Calculated properties

We ran RPBE//rev-vdW-DF2 on the dissociation of adsorbed CH3CH2I into adsorbed CH2CH2I and H on (CH3)3CN-precovered Mo(110) (2.9 (CH3)3CN per nm²) (slab cell with a surface area of 1.75 nm²) (remark: an adsorbed state may be short-lived; the barrier may be too high, as the path starts above the reactants' lowest state; the path may rise further; only an estimate, as no saddle converged; further bonds break past the saddle) and found that its reverse activation energy relative to the separately adsorbed products is 1.25 eV. When Ca on Ga's site with added H near the interface of Al2O3 on GaN(0001) (d = 3.3 Å into GaN, interface 1: Ga-polar GaN(0001)/Al2O3) is calculated with HSE06 (remark: one site in one model; involves a charge at which the stack's own anions bond to each other; its depth differs with its charge; this method missed its lab check), the energy of the +2/0 transition level relative to the valence-band edge of GaN is 0.32 eV. When the etch step H2O2(g) → H2O (near the surface, with no covalent bond to it) + O (on the site's own Si and its neighbour Si), with the surface's Si-Si (the named bond) parted (the first reaction of H2O2 near the Si-Si chain bond of (*Si)(*SiH)2SiH) on (110) surface of silicon with every outermost atom terminated by a single hydrogen atom (A_cell = 1.25 nm²) is calculated with rev-vdW-DF2//r2SCAN+rVV10 (remark: r2SCAN+rVV10 missed its lab check on barriers; another bond may react more easily), the forward barrier from the adsorbed state is 0.61 eV, the E_TS (relative to separated reactants) is 0.43 eV, the reverse activation energy is 4.94 eV and the effective activation energy E_a,eff (greatest rise from any state to any later state) is 0.61 eV. When the gas-phase oxidative addition IrCp + H2O → IrHCp(OH) is calculated with ωB97M-V//ωB97X-D3(BJ) (remark: this method missed its lab check on activation energies; strong spin-orbit coupling is left out), the ΔH‡ (298 K, singlet path, vs. separated reactants) is -51.1 kJ mol⁻¹. We ran ωB97M-V/SMD//B3LYP-D4 on the aqueous cleavage of the Al-As bond of AlCl2(H2O)-AsH2 (a cluster model of AlAs) by HBr (3 further explicit waters, etchant at 1 mol/L, its parts already together, direct path with no adduct) (remark: this method missed its lab check; another path, with a much lower barrier, may be taken instead; the metal has fewer neighbors than in many solids, so may react far more easily than its film; the metal may hold too few waters; ωB97M-V's barriers on metals are below measured ones) and found that its activation free energy at 25 °C (largest rise from the reactants or any earlier minimum) is 34.5 kJ mol⁻¹ and its base-10 logarithm of the per-bond Eyring rate in s⁻¹ at 25 °C and a pre-associated etchant concentration of 1 mol L⁻¹ is 6.8. When gaseous NiF(iPr-amd) (name: (N,N'-diisopropylacetamidinato)fluoronickel) is calculated with PBE0-D3(BJ)//ωB97X-D3(BJ) (remark: the singlet is spin-contaminated, so the true gap may differ much), the relative electronic energy of the singlet (triplet = 0) is 0.37 eV. When gaseous Ni(CH3)2 is calculated with ωB97M-V//ωB97X-D3(BJ) (remark: a ground state's spin is unsure), the singlet–triplet energy difference (singlet minus triplet) is 3.8 kJ mol⁻¹. We ran r2SCAN on r2SCAN+rVV10 geometries on a surface O atom (bonded to 2 H; donating an H bond to Cl, donating an H bond to O; 0.4 Å below the adsorbate-free surface's top heavy atom) beside reacted HCl (split into Cl (on Ge) and H2O (with OH from the slab, with no bond to the surface)) on Ge(100)-(2×1), with one OH and one H on each dimer, and every OH on the same side of the row (coverage 0.78 per nm²) (remark: other products may be lower) and found that its Bader effective charge of oxygen in the ground state is -1.32 e and its QTAIM charge of O in the presence of the core hole, including the hole's charge is -1.03 e. We ran HSE06 on a Si dangling bond (back-bonded to two Ge and one O) near the HfO2/SiO2/Si0.75Ge0.25(001) interface with Si0.75Ge0.25 strained to Si (0.4 Å into the Si0.75Ge0.25 from interface 4, the lower (001) face of Si0.75Ge0.25 against SiO2, total charge 0, reaction: Si• + HF → Si-F + H) (remark: one path at one site in one model; the molecule starts bonded to another atom; the released atom ends up bonded, not free; an end point may not be fully relaxed; more than one step, with one saddle converged; the path dips below its start; not checked against measurements) and found that its activation barrier in the forward direction is 1.50 eV. We ran r²SCAN on decohesion at a (111) layer of silver atoms substituting for iridium in Ir (Fm-3m, cubic) (Γ_Ag = 3.91 nm⁻² (1 per 4 primitive 2D cells), cell charge q = 0, cleaved between atomic planes spaced by 2.22 Å) and found that its ideal work of separation (rigid, fully separated) is 4.606 J/m2. We ran binary-encounter-Bethe (BEB) theory on G0W0 levels//ωB97X-D3(BJ) on gaseous Ag(C2H4) (name: (ethylene)silver) (remark: not checked against measurements) and found that its electron-impact TICS at 8 eV is 0.607 Å², its electron-impact TICS at 10 eV is 1.20 Å², its electron-impact TICS at 12 eV is 1.83 Å², its electron-impact TICS at 15 eV is 3.34 Å², its electron-impact TICS at 20 eV is 5.78 Å² and its electron-impact TICS at 30 eV is 9.09 Å². When substitutional W on the In site complexed with substitutional Li on the Zn site (WIn–LiZn) in InGaZnO4 (P2/m, monoclinic) (Ga and Zn ordered in rows, charge 0, spin 1, on the In site with 6 O at a mean 2.19 Å, about C1 symmetry, nucleus: Ga with 5 O at 1.84 to 2.17 Å, 3.59 Å from the atom with the most spin) is calculated with HSE06 (remark: sensitive to the k-mesh), the e²qQ/h for ⁶⁹Ga is 19.4 MHz, the quadrupole asymmetry parameter is 0.76, the Voronoi atomic spin population ρ is 0.002 electrons, the integrated s spin density inside the atomic PAW sphere is 0.001 electrons and the site-projected net spin of p character (PAW sphere) is 0.001 electrons. When Cd on Ga's site next to Mg on Ga's site in wurtzite GaN (P63mc) (charge 0, spin 1, about Cs symmetry, nucleus: Mg with 4 N at 2.02 to 2.06 Å, part of the defect, 2.06 Å from the atom with the most spin) is calculated with HSE06 (remark: the isotropic part lacks core polarization), the ²⁵Mg principal hyperfine coupling constant of smallest magnitude is 1.70 MHz, the magnesium-25 hyperfine interaction along the principal axis of second-strongest coupling is 2.61 MHz and the principal value of A(²⁵Mg) with the greatest magnitude is 2.65 MHz. When the vapor-phase conversion of Pt(CH3)2(CO) and N2O to PtO(CH3)2(CO) and N2 via oxygen transfer is calculated with r2SCAN-D4//ωB97X-D3(BJ) (remark: the same calculation in ωB97M-V missed its lab check on activation energies; a lower saddle may exist; a far lower saddle may exist), the ΔH‡ (298 K, singlet path, vs. separated reactants) is 121.0 kJ mol⁻¹. When the reaction B(CH3)3(g) → B(CH3)2* + CH3* (dissociative adsorption) at two neighbouring top atoms (bare C and bare C) on diamond (111) (H-terminated apart from the reacting site) (in-plane supercell area 0.88 nm²) is calculated with r2SCAN+rVV10, the difference in zero-point energy between the transition state and the adsorbed state is 0.00 eV. When a V_O–F complex near the interface of SiO2 with Si(001), model 3 (a-SiO2 side of interface 1, d = 0.4 Å) is calculated with HSE06 (remark: one site in one model; the passivant doesn't stay bonded at the defect; its rebonding leaves an atom further out short of a bond; its depth differs with its charge; this method missed its lab check), the (+1/0) charge transition level above the Si VBM is 0.45 eV and the (0/-1) charge transition level above the Si VBM is 1.09 eV.